Within PBEsol on HSE06 geometries, the Ga–Al complex (Ga_Si–Al_Si) in diamond cubic Si in Fd3̄m, No. 227 (charge -1, spin 1/2, about C3v symmetry, nucleus: Si with 4 Si at 2.35 to 2.36 Å, 6.09 Å from the atom with the most spin, mean of 3 alike) is found to have an integrated spin magnetization in the atom's Voronoi volume of 0.026 electrons.
The O–O complex (Oᵢ–Oᵢ) in 4H-SiC (4H polytype, charge +1, spin 1/2, about Cs symmetry, nucleus: C with 4 Si at 1.86 to 1.93 Å, 2.93 Å from the atom with the most spin) was studied in r2SCAN on HSE06 geometries (remark: this charge is never the stable one), where its integrated spin magnetization in the atom's Voronoi volume equals 0.023 electrons.
Within r2SCAN on HSE06 geometries, interstitial B (Bᵢ) in monoclinic HfO₂ in P2₁/c, No. 14 (charge -2, spin 1/2, about C1 symmetry, nucleus: Hf with 7 O at 2.12 to 2.34 Å and 1 B at 2.26 Å, 2.26 Å from the atom with the most spin) (remark: this charge is never the stable one) is found to have an integrated spin magnetization in the atom's Voronoi volume of 0.037 electrons.
Within DFT-HSE06, C on Si's site in β-Si3N4 in P63/m (charge +1, spin 1/2, about Cs symmetry, nucleus: Si with 4 N at 1.72 to 1.73 Å, 1.72 Å from the atom with the most spin) is found to have an integrated spin magnetization in the atom's Voronoi volume of 0.011 electrons, a local s-channel spin population (PAW-sphere projection) of -0.003 electrons, an integrated p spin density inside the atomic PAW sphere of -0.006 electrons and a d-projected spin magnetization within the atom's PAW sphere of 0.010 electrons.